First-principles data

crystal; symmetry; system; method; remark; result
FeB-type YNi; Pnma; -; GGA-PBEsol; -; density of states within about 0.4 eV of the Fermi level 0.735 states/eV per atom
GdS; Fm-3m; neutral Gd vacancy, 32-atom cell; GGA-PBEsol; not the ground state; "density of states within about 0.4 eV of the Fermi level 0.854 states/eV per atom; spin polarisation near the Fermi level -64.71 %; net spin moment of the cell 102.2 μB; largest spin moment on one atom 6.775 μB"
Li15Si4; I-43d; neutral Li vacancy (13-fold site), 38 atoms per supercell; GGA-PBEsol; doubtful; density of states within about 0.4 eV of the Fermi level 0.297 states/eV per atom
GeSi4C4Sn; Cm; substitutional N impurity at the C site (site 1 of 4), 1-in-12 replacement; GFN1-xTB (tight binding); -; density of states within about 0.4 eV of the Fermi level 0.151 states/eV per atom